Calculated properties

| Compound | Symmetry | System | Method | Remark | Result |
|---|---|---|---|---|---|
| ZnSnO₃ glass | - | reaction Sn-O + NH3 → Sn-NH2 + H-O of one molecule with one Sn-O bond, one reaction site chosen for a low transition state: 1.96 Å bond, attacked Sn 5-fold coordinated by O, leaving O linked to 1 Sn and 2 Zn, making angles of 110° and 112° with the bond | PBE0-D3(BJ) on r2SCAN+rVV10 geometries | a learned potential made the glass; the attacked bond doesn't fully break; a higher saddle may lie on the way | theoretical gap of the cell at Γ (at the transition state) 3.09 eV |
| amorphous In-Ga-O with In:Ga = 2:1 | - | O atom (bonded to 3 In; 3.43 Å from the defect) at an O vacancy with one H 4.1 Å away (charge -1; as H on metal; the missing O was bonded to 1 In and 2 Ga; the metals nearest to the vacant site are In at 1.6 Å, In at 1.6 Å, In at 2.9 Å, In at 3.2 Å and Ga at 3.5 Å) | LAK on r2SCAN geometries | such values missed their lab check; a learned potential made the glass; metals trap two of the electrons, and in HSE06 such forms are almost never as stable as charge +1; the sign means little, as η is near 1 | quadrupole coupling C_Q of ¹⁷O -3.97 MHz |
| indium gallium zinc oxide | P2/m | point defect Ir_{Ga}, Ga and Zn ordered in rows, charge 0, spin 1, about Cs symmetry, nucleus: In with 6 O at 2.16 to 2.25 Å, 3.72 Å from the atom with the most spin | PBEsol on HSE06 geometries | the isotropic part lacks core polarization | isotropic ¹¹⁵In hyperfine coupling a 11.8 MHz; axial ¹¹⁵In hyperfine coupling b (A∥ = a + 2b) 0.54 MHz |
| low quartz (silicon(IV) oxide) | - | Hf_{Si}–F_{O} pair, ground-state structure at each charge state q | hybrid DFT (HSE06) | not checked against measurements | transition level above the valence band top at a hydrostatic volume change of -1.5% (+1/-1) 5.157 eV; transition level above the valence band top at a hydrostatic volume change of +1.5% (+1/-1) 5.083 eV; transition level above the valence band top at -2% biaxial strain in the (001) plane (+1/-1) 5.219 eV; transition level above the valence band top at +2% biaxial strain in the (001) plane (+1/-1) 5.003 eV; transition level above the valence band top at -1% strain under uniaxial stress along [100] in the most favourable orientation (+1/-1) 5.145 eV; transition level above the valence band top at +1% strain under uniaxial stress along [100] in the most favourable orientation (+1/-1) 5.086 eV |
| interstitial H in amorphous Ga-Zn-O with an Ga/Zn atomic ratio of 5/1 | - | N = 174 atoms, sample 2 | HSE06 (relaxed in HSE06) + transition-state theory with r2SCAN prefactors | a learned potential made the glass; the activation energy is too high, to judge by measurements | log10 of the defect's diffusivity in cm²/s (charge +1, at 100 °C) -12.7; log10 of the defect's diffusivity in cm²/s (charge +1, at 200 °C) -10.5; log10 of the defect's diffusivity in cm²/s (charge +1, at 300 °C) -9.2; log10 of the defect's diffusivity in cm²/s (charge +1, at 400 °C) -8.3 |
| the gas-phase reaction Ru(C2H5)Cp(CO)2 + SiH3NHSiH3 → Ru(N(SiH3)2)Cp(CO)2 + C2H6 | - | second reactant: a molecular model of an imide bridge; surface modeled: silicon nitride | r2SCAN-D4 on a saddle from the learned potential OrbMol-v2 | not checked against measurements; DFT didn't confirm this saddle | transition-state electronic energy relative to the separated reactants (singlet path, step 2 of 2) 194.9 kJ/mol |
| As substituting for Si at the coincidence interface of Si-terminated NiSi2(111) with O-terminated α-quartz SiO2(0001) | - | one solute atom per 0.88 nm², matched at 7:4 surface cells, rotated by 19.1°, SiO2 strained by 2.4% and 2.4% | DFT (PBEsol) | not checked against measurements; an idealized interface, with no sites tried inside the SiO2; the partner has distorted | segregation energy from a substitutional site in bulk NiSi2 (negative if bound) (most stable site) -1.00 eV |
| amorphous SiO2 on amorphous InGaZnO4 | - | O atom (bonded to 1 Zn at 1.96 Å and 2 In at 2.09 to 2.11 Å; 1.5 Å from the defect's centre; 2.3 Å into the amorphous InGaZnO4 from the interface) at a Ga vacancy with added H (charge -2; 3.0 Å into the amorphous InGaZnO4 from the interface) in a stack | r2SCAN ΔSCF on HSE06 geometries | atoms' shifts narrowly missed their lab check; one small model of the interface; includes a wider rearrangement of the stack | core-level O 1s binding-energy shift (relative to the mean line inside the amorphous InGaZnO4 without the defect) -0.43 eV |
| amorphous Ga-Zn oxide (Ga:Zn = 1:2) | - | O atom (bonded to 1 Ga and 2 Zn; 3.62 Å from the defect) at an O vacancy (charge +2; the missing O was bonded to 1 Ga and 2 Zn; nearest metals Zn at 2.1 Å, Zn at 2.1 Å, Ga at 2.5 Å, Zn at 2.9 Å and Zn at 3.3 Å) | DFT (r2SCAN) | such values missed their lab check; a learned potential made the glass; includes a lasting rearrangement of the glass | quadrupole coupling C_Q of ¹⁷O 4.68 MHz; field-gradient asymmetry η 0.72 |
| single O vacancy in the near-interface region of an amorphous SiO₂/(2̄01)-oriented β-Ga₂O₃ structure | - | 6.1 Å from interface 2 on the β-Ga₂O₃ side, 4-fold Ga-coordinated site | hybrid DFT (HSE06) | one site in one model; not converged with the cell's size; an unsure charge correction; this method missed its lab check; includes rebonding | mass-weighted displacement ΔQ between the charge states (+2/0) 19.7 amu^½ Å |
| hydroxylated wurtzite ZnO(0001) surface with 5.6 OH per nm² in bridge sites | - | N atom (in C4H13N2OSn; bonded to 2 C and Sn) of the adsorbed product of the step O-Sn(NMe2)3* + H2O → O-Sn(NMe2)2(OH)* + HNMe2 (earlier: Sn(NMe2)4 binds at O-H and loses NMe2 as HNMe2), coverage 0.92 × 10¹⁴ cm⁻² | r2SCAN+rVV10 | the slab has an unscreened polarization field; the product may have lower forms | shortest bond length N-C 1.45 Å; longest bond length N-C 1.46 Å; bond length N-Sn 2.03 Å; height above the adsorbate-free surface's top heavy atom 3.3 Å |
| reaction Hf(CH3)2Cp2* → Hf(CH3)Cp2* + CH3* on Si-terminated HfSi(210) (axes b < c < a) | - | - | RPBE//rev-vdW-DF2 | the barrier may be too low, as DFT didn't follow the whole path | activation barrier from the adsorbed reactant 1.40 eV; energy of the transition state relative to the gas-phase reactant 1.44 eV |
| Al₂O₃ on In₃GaZn₂O₈ (both amorphous) | - | Zn atom (bonded to 4 O at 1.95 to 2.07 Å; 1.3 Å from the defect's centre; 0.7 Å into the amorphous In3GaZn2O8 from the interface) at an In vacancy with added 2 H (charge +1; 1.5 Å into the amorphous In3GaZn2O8 from the interface) in a stack | HSE06 ΔSCF | atoms' shifts narrowly missed their lab check; one small model of the interface; includes a wider rearrangement of the stack | core-level Zn 2p binding-energy shift (relative to the same atom without the defect) 0.69 eV |
| ferroelectric orthorhombic hafnium dioxide | - | Zr_{Hf}–C_{O} pair, charge +1, spin 1/2, on the O site with 4 Hf at a mean 2.18 Å, about C1 symmetry, nucleus: Hf with 6 O at 2.05 to 2.24 Å and 1 C at 2.36 Å, 2.36 Å from the atom with the most spin | r2SCAN on HSE06 geometries | the electron may be partly the host's own | net spin on the atom (in its Voronoi cell) 0.053 electrons |
| pristine (111) facet of Pd | - | ordered monolayer of the amine C10H6F17N (R-NH2 → RNH2*, R = 1H,1H,2H,2H-perfluorodecyl) | BEEF-vdW on rev-vdW-DF2 geometries | not checked against measurements; r2SCAN+rVV10's magnetism here may be an artefact; a small difference, which magnifies errors | reaction energy per added molecule (on going from 2.54 to 3.05 per nm², negative if favourable) -0.3 eV; reaction energy per added molecule (on going from 3.05 to 3.81 per nm², negative if favourable) -1.8 eV |
| AlN(0001) after 6.0 HCl per nm² adsorb on a surface having three Al–NH₂ and one Al–NH₃ per four top-layer Al atoms | - | 1.00 nm² surface cell | r2SCAN+rVV10 | the polar slab has an unscreened field | mean Bader charge (added Cl bonded to 1 Al) -0.82 e; mean Cl-Al bond length (added Cl bonded to 1 Al) 2.188 Å |
| Si_C near the 4H-SiC(11̄00)/SiO₂ interface | - | 4H-SiC region, 1.9 Å from interface no. 1, 4 Si in the site's first coordination shell | DFT (r2SCAN) | one site in one model; shallow levels aren't counted | stable charge with the Fermi level at the VBM of 4H-SiC 1 e; stable charge with the Fermi level at the CBM of 4H-SiC 0.00 e |
| Al₀.₂₅Ga₀.₇₅N capped with Si₃N₄ on its polar surfaces | - | N atom (bonded to 4 Ga at 1.93 to 1.97 Å; 2.3 Å from the defect's centre; 3.8 Å into the Al0.25Ga0.75N from the interface at the metal face (0001) of Al0.25Ga0.75N) at interstitial H (charge -1; 5.1 Å into the Al0.25Ga0.75N from the interface at the metal face (0001) of Al0.25Ga0.75N) in a stack | hybrid DFT (HSE06) | one small model of the interface | intrinsic-atomic-orbital (IAO) charge of N (ground state) -0.85 e |
| trimolybdenum silicide | Pm3̄n | vacancy-mediated Ta diffusion, substitutional on the Mo site, paired with V_Mo | RPBE on r2SCAN geometries | not checked against measurements; an upper bound; activation energies built on it missed their lab check | migration barrier (along [100]) 3.17 eV; upper bound on the migration barrier (in all three dimensions) 3.43 eV; top of the highest hop in which the guest moves (above the lowest guest-vacancy pair) 0.85 eV |
| Mn-doped Ge (Fd-3m, 6.8×10²⁰ cm⁻³, 1.56 at.% substitutional Mn) | - | periodically doped with neutral impurities, r2SCAN cell parameters from before doping, excluding SOC, CB edge read at the L point | TASK on r2SCAN geometries | not checked against measurements; its carriers are neither clearly free nor bound; the valence band edge is ill-defined | theoretical mean energy of the majority-spin impurity band in the gap (above the valence band edge) 0.12 eV; theoretical bottom of the majority-spin impurity band in the gap (above the valence band edge) -0.09 eV; theoretical top of the majority-spin impurity band in the gap (above the valence band edge) 0.43 eV; filling of the majority-spin impurity band in the gap 1 %; share on Mn of the majority-spin impurity band in the gap 14 %; share on Mn's neighbors of the majority-spin impurity band in the gap 23 % |
| aqueous conversion of [Au(C2H4NO2)(OH)(H2O)]⁺ (square planar, singlet, ligand bound by 1 amine N and 1 carboxyl O) to [Au(C2H5NO2)(OH)2(H2O)]⁺ (square planar, singlet, ligand bound by 1 amine N, protonated at carboxyl O) | - | balanced by liquid water; ligand, in any protonation state: glycinate | PBE0-D3(BJ)/SMD//B3LYP-D4 with no outer waters | not checked against measurements | standard Gibbs energy change at 25 °C 24.9 kJ/mol |
| gallium monoarsenide | F4̄3m | Au_Ga at the As core of the 90° Shockley partial dislocation, Burgers vector 1/6⟨112⟩, line along ⟨110⟩, glide plane (111), core structure: glide set, with the double-period reconstruction, one defect per 16.0 Å of line | DFT (r2SCAN) | not checked against measurements; includes the potential of a charged line, which depends on the cell | transition level above the bulk valence band (-1/-2, at the core) 0.49 eV |
| one excess Cr atom in hydrogenated a-SiCN at 39 at.% H | - | charge state q = 0, arithmetic mean over cells | r2SCAN+rVV10 on r2SCAN geometries | not checked against measurements; the glass is a bond-switching model; a lower path may be missing; a saddle is unconfirmed | barrier to migrate 10 Å from its lowest site 2.56 eV |
| hydrogen interstitial defect in amorphous In-Ga-Zn oxide of metal composition In:Ga:Zn = 2:2:1 | - | averaged over samples | HSE06 (relaxed in HSE06) + transition-state theory with r2SCAN prefactors | a learned potential made the glass; the activation energy is too high, to judge by measurements | log10 of the defect's diffusivity in cm²/s (at 100 °C, Fermi level at the conduction band minimum, with trapping at charge -1) -17.5; log10 of the defect's diffusivity in cm²/s (at 200 °C, Fermi level at the conduction band minimum, with trapping at charge -1) -14.1; log10 of the defect's diffusivity in cm²/s (at 300 °C, Fermi level at the conduction band minimum, with trapping at charge -1) -11.9; log10 of the defect's diffusivity in cm²/s (at 400 °C, Fermi level at the conduction band minimum, with trapping at charge -1) -10.4 |